r2SCAN run on HgCd₂SeTe₂ [P3m1, no. 156] finished: unit cell dimension a = 4.549 Å, c lattice constant = 22.23 Å
r2SCAN run on MgHfIr2 [P4/mmm] finished: unit cell dimension a = 3.216 Å, c lattice constant = 6.224 Å
r2SCAN run on Nb₂ZrMgO₈ [P2, no. 3], Zr-site vanadium, 1 out of 4 finished: unit cell dimension a = 4.773 Å, b-axis lattice constant = 5.682 Å, c lattice constant = 5.064 Å, average distance from the dopant site to its 6 nearest neighbors = 1.954 Å, volume change per atom = -1.561 %
r2SCAN run on Ga2AsSb [C2/m] (remark: doubtful: the k-mesh, or the interpolation on it, may be too coarse) finished: unit cell dimension a = 6.674 Å, b-axis lattice constant = 3.814 Å
PBEsol run on ordered In₀.₅Al₀.₅Sb [R3m, no. 160], Ge_In, in-plane biaxial strain of -1%, (0001) orientation (pseudocubic {111}), 1-in-7 substitution finished: unit cell dimension a = 4.440 Å, c lattice constant = 22.14 Å, average distance from the dopant site to its 4 nearest neighbors = 2.689 Å, volume change per atom = 0.290 %
HSE06 run on HfRb₂ClBr₅ [I4mm, no. 107], Se_Br (5-fold site), 1 out of 20 finished: unit cell dimension a = 7.817 Å, c lattice constant = 10.57 Å, mean shortest interatomic distance from the doping site = 2.605 Å, volume change per atom = 1.712 %
r2SCAN run on Co₈W₂NbTa [P3m1, no. 156], Fe_Co (site 2 of 4), 1 out of 24 finished: unit cell dimension a = 4.757 Å, c lattice constant = 7.729 Å, average distance from the dopant site to its 6 nearest neighbors = 2.388 Å, volume change per atom = 4.911 %
PBEsol run on zinc-blende MnN [F-43m], Ti substituting for Mn, 1 in 16 (remark: doubtful: the cells may differ in a second way, such as a distortion that only some of them made, so their differences needn't come from the stated change) finished: unit cell dimension a = 4.205 Å, average distance from the dopant site to its 4 nearest neighbors = 1.905 Å, volume change per atom = -0.075 %
PBEsol run on Co3Ag2Al [C2/m] finished: unit cell dimension a = 8.790 Å, b-axis lattice constant = 2.734 Å, c lattice constant = 7.116 Å, density = 8.841 g/cc, average nearest-neighbor distance = 2.503 Å, lattice angle β of the conventional cell = 112.9 deg
r2SCAN run on In2Al3As3Sb2 [Imm2], P substituting for Sb (next to 4 Al), 1 in 10 finished: unit cell dimension a = 4.241 Å, b-axis lattice constant = 4.242 Å, c lattice constant = 30.11 Å, average distance from the dopant site to its 4 nearest neighbors = 2.424 Å, volume change per atom = -1.447 %
r2SCAN run on SrAu2Ga2 [Cmme], Al substituting for Ga (5-fold site), 1 in 12 finished: unit cell dimension a = 6.304 Å, b-axis lattice constant = 6.379 Å, c lattice constant = 10.60 Å, average distance from the dopant site to its 5 nearest neighbors = 2.578 Å, volume change per atom = -0.205 %
r2SCAN run on BaLiP [P-6m2, no. 187], Sr_Ba, 1 out of 8 finished: unit cell dimension a = 4.401 Å, c lattice constant = 4.486 Å, average distance from the dopant site to its 12 nearest neighbors = 3.357 Å, volume change per atom = -1.367 %
r2SCAN run on lanthanum aluminum oxide (LaAlO₃) [Imma, no. 74] finished: unit cell dimension a = 5.360 Å, b-axis lattice constant = 7.572 Å, c lattice constant = 5.374 Å
r2SCAN run on HfTiSi [P31m] finished: unit cell dimension a = 6.981 Å, c lattice constant = 3.648 Å
r2SCAN run on Zr₂B [R-3m, no. 166], S_B, 1 out of 8 finished: unit cell dimension a = 3.251 Å, c lattice constant = 34.16 Å, average distance from the dopant site to its 3 nearest neighbors = 2.054 Å, volume change per atom = 2.036 %
PBEsol run on PdCsCl₃ [Ibam, no. 72] finished: unit cell dimension a = 10.43 Å, b-axis lattice constant = 13.55 Å, c lattice constant = 8.779 Å